Simulation summary

Crystal  Space group  System  measured  Theory  Remark  Calculated band gap [eV]
Ti$_{3}$Ni  P4/mmm  -  -  LDA+SOC  -  0.00
SnVSe$_{2}$Te$_{2}$  P3m1  -  -  LDA+SOC  -  0.00
Sc$_{9}$Hf$_{2}$Zr  Immm  uniaxially strained by -2.25% along [010]  -  HSEsol  -  0.00
TaAgZn$_{2}$  P4mm  -  -  HSE06  -  0.00
Pb$_{3}$CdSTe$_{3}$  R3m  -  -  HSE06  -  0.93
Mg$_{3}$Al$_{3}$Sb$_{3}$SO$_{2}$  Cm  -  -  r²SCAN-L  doubtful: the cell's symmetry or starting geometry may have kept it from a lower structure  0.00
Mg$_{2}$Cd$_{2}$Zn$_{2}$Te$_{5}$Se  Pm  -  -  r²SCAN-L  -  1.42
PtAg$_{3}$  Pm$\bar{3}$m  -  -  HSEsol  -  0.00
SrNb$_{2}$Cu$_{2}$  I4/mmm  lattice parameters set to SrNb$_{2}$Ir$_{2}$ values  -  PBEsol  -  0.00
Rb4H4TeSSe2  Cm  -  -  r²SCAN+D3(BJ)-ATM+SOC  -  3.04
CaInAlF$_{6}$  P312  -  -  HSE06  -  5.24
ZnO  R3m  +4.5% uniaxial strain along [0001]  unstrained ZnO (phase not stated): band gap = 3.37 eV (intrinsic ZnO)  HSE06  -  2.31